Computed values

With transition-state theory on optB88-vdW//r2SCAN+rVV10, we obtain for the reaction HfCp2Cl2 → C10H9Cl2Hf* + H* (by C-H scission; HfCp2Cl2 = dichlorobis(cyclopentadienyl)hafnium) at a full inhibitor layer of (dimethylamino)trimethylsilane (bound by SiMe3(NMe2) → SiC5H14N* + ½ H2; 2.0 per nm²) on clean (110) facet of W (1.48 nm² cell, gas at 10 Pa) (remark: not checked against measurements; from a constrained structure, not a true saddle; the inhibitors move aside, over an unknown barrier; the top may be a constrained point on the way into the layer; with estimated vibrations) a log10 of the surface reaction rate constant relative to the adsorbed state, k in s⁻¹, T = 250 °C of 5.2 and a common logarithm of the rate coefficient for the reverse process (per second) at 250 °C of 2.6.

Calculations on the reaction O-[C6H15Si]* + HfCl4 → O-HfCl3* + [C6H15Si]Cl at a full inhibitor layer of butyl(dimethylamino)dimethylsilane (bound by SiMe2(nBu)(NMe2) + H* → SiC6H15* + C2H7N; 2.5 per nm²) on amorphous HfO2 with 6.7×10¹⁴ OH/cm² (1.19 nm² cell, gas at 10 Pa) with transition-state theory on optB88-vdW//r2SCAN+rVV10 (remark: not checked against measurements; one patch of a glass that a learned potential made; with estimated vibrations) yield a log10 of the surface reaction rate constant relative to the adsorbed state, k in s⁻¹, T = 250 °C of -10.0.

With transition-state theory on optB88-vdW//r2SCAN+rVV10, we obtain for the reaction Hf(NMe2)4 → Hf(NMe2)3* + NMe2* (Hf(NMe2)4 = tetrakis(dimethylamido)hafnium) at a full inhibitor layer of octylphosphonic acid (bound by OctPO3H2 → PC8H18O3* + ½ H2; 5.7 per nm²), less one molecule per cell, on bare Ru(0001) (1.57 nm² cell, gas at 10 Pa) (remark: not checked against measurements; a surface atom is drawn up, over an unknown barrier; from a constrained structure, not a true saddle; the reference layer relaxed to a lower form; with estimated vibrations) a log10 of the surface reaction rate constant relative to the adsorbed state, k in s⁻¹, T = 250 °C of -72.9.

Calculations on the reaction Mo(MeCp)(CO)2(NO) → Mo(MeCp)(CO)(NO)* + CO (Mo(MeCp)(CO)2(NO) = dicarbonyl(methylcyclopentadienyl)(nitrosyl)molybdenum) at a full inhibitor layer of (dimethylamino)trimethylsilane (bound by SiMe3(NMe2) + H* → SiC3H9* + C2H7N; 2.8 per nm²), less one molecule per cell, on amorphous SiO2 with 4.1 OH per nm² (1.45 nm² cell, gas at 10 Pa) with transition-state theory on HSE06-D3(BJ)//r2SCAN+rVV10 (remark: not checked against measurements; an unconfirmed saddle; one patch of a glass that a learned potential made; the slab has a lower form; with estimated vibrations) yield a log10 of the surface reaction rate constant relative to the adsorbed state, k in s⁻¹, T = 250 °C of -5.6.

With transition-state theory on optB88-vdW//r2SCAN+rVV10, we obtain for the reaction [C6H6N]* + AlEt3 → Et* + [C6H6N]AlEt2 (AlEt3 = triethylaluminium) at a full inhibitor layer of aniline (bound by aniline → C6H6N* + ½ H2; 5.4 per nm²), less one molecule per cell, on bare Cu(111) (1.48 nm² cell, gas at 10 Pa) (remark: not checked against measurements; a lower path may exist; from a constrained structure, not a true saddle; with estimated vibrations) a log10 of the surface reaction rate constant relative to the adsorbed state, k in s⁻¹, T = 250 °C of -13.3.